Calculated properties

With GGA-PBE, we obtain for a (11-20)-oriented film of CoAg (approximately 8 Å thick, {110} in cubic notation, with rhodium replacing the outermost silver) a net magnetic moment of 1.1 μB/atom. Calculations on MnNiCl2I2 in Cm with DFT-LDA yield a net magnetic moment of 1.1 μB/atom. With GGA-PBEsol, we obtain for the (11-20) facet of CoAl (cobalt aluminide) in R-3m (slab thickness = 5.4 Å) a net magnetic moment of 0.4 μB/atom. Calculations on FeNiB in Ima2 with GGA-PBEsol yield a net magnetic moment of 0.7 μB/atom.